Simulation summary

1. Al1 O4 Ta1 (C2/m, No. 12): mBJ calculated bandgap 5.31 eV